Calculated properties

formula  space group  functional  result
TmAgTe2  P-421m  r²SCAN+rVV10  stiffness matrix element C11 74.3 GPa; stiffness matrix element C12 36.5 GPa; stiffness matrix element C13 41.2 GPa; stiffness matrix element C33 69.4 GPa; stiffness matrix element C44 29.8 GPa; stiffness matrix element C66 40.7 GPa
Ni7Si  Fm-3m  r2SCAN  stiffness matrix element C11 315 GPa; stiffness matrix element C12 179 GPa; stiffness matrix element C44 140 GPa
SrNiP2O7  P21/c  r²SCAN+U  stiffness matrix element C11 124 GPa; stiffness matrix element C12 50.8 GPa; stiffness matrix element C13 45.7 GPa; stiffness matrix element C22 159 GPa; stiffness matrix element C23 40.4 GPa; stiffness matrix element C33 110 GPa
MnInSn2Se5  Cmc21  r²SCAN+rVV10  stiffness matrix element C44 12.2 GPa; stiffness matrix element C55 10.2 GPa; stiffness matrix element C66 13.6 GPa
Pr2Re3Si5  P4/mnc  r2SCAN  stiffness matrix element C11 304 GPa; stiffness matrix element C12 112 GPa; stiffness matrix element C13 117 GPa; stiffness matrix element C33 192 GPa; stiffness matrix element C44 93.4 GPa; stiffness matrix element C66 116 GPa
Ba3Cd2As4  C2/m  r²SCAN+rVV10  stiffness matrix element C46 5.3 GPa
Sr2AuZnN  P21/m  r2SCAN  stiffness matrix element C46 2.3 GPa
CaPd2In7  I4/mmm  r2SCAN  stiffness matrix element C11 114 GPa; stiffness matrix element C12 31.6 GPa; stiffness matrix element C13 47.4 GPa; stiffness matrix element C33 105 GPa; stiffness matrix element C44 27.3 GPa; stiffness matrix element C66 29.2 GPa
NdAgPb  P63mc  r2SCAN  stiffness matrix element C11 124 GPa; stiffness matrix element C12 60.8 GPa; stiffness matrix element C13 37.2 GPa; stiffness matrix element C33 97.9 GPa; stiffness matrix element C44 44.9 GPa
ScHfRuIr  F-43m  r2SCAN  stiffness matrix element C11 347 GPa; stiffness matrix element C12 120 GPa; stiffness matrix element C44 89.6 GPa
Ba3Sr2LaTe6  C2/m  r²SCAN+rVV10  stiffness matrix element C44 41.1 GPa; stiffness matrix element C55 18.0 GPa; stiffness matrix element C66 15.0 GPa; stiffness matrix element C15 11.3 GPa; stiffness matrix element C25 -6.7 GPa; stiffness matrix element C35 -5.8 GPa
Ti3MoB4  Pm  r2SCAN  stiffness matrix element C44 249 GPa; stiffness matrix element C55 197 GPa; stiffness matrix element C66 208 GPa; stiffness matrix element C15 5.6 GPa; stiffness matrix element C25 -2.4 GPa; stiffness matrix element C35 10.8 GPa
Sr2Ir4InSb3  P-4m2  r2SCAN  stiffness matrix element C11 162 GPa; stiffness matrix element C12 85.1 GPa; stiffness matrix element C13 105 GPa; stiffness matrix element C33 191 GPa; stiffness matrix element C44 46.6 GPa; stiffness matrix element C66 40.3 GPa
La3(BO3)S3  P-1  r2SCAN  stiffness matrix element C24 -11.6 GPa; stiffness matrix element C25 6.9 GPa; stiffness matrix element C26 3.9 GPa; stiffness matrix element C34 -0.9 GPa; stiffness matrix element C35 5.3 GPa; stiffness matrix element C36 -2.7 GPa
BaFe(BO3)2  P-1  r²SCAN+U  stiffness matrix element C44 31.3 GPa; stiffness matrix element C55 30.6 GPa; stiffness matrix element C66 68.0 GPa; stiffness matrix element C14 -17.2 GPa; stiffness matrix element C15 20.8 GPa; stiffness matrix element C16 -12.5 GPa
Sc6In2B  Fm-3m  r2SCAN  stiffness matrix element C11 125 GPa; stiffness matrix element C12 42.9 GPa; stiffness matrix element C44 60.3 GPa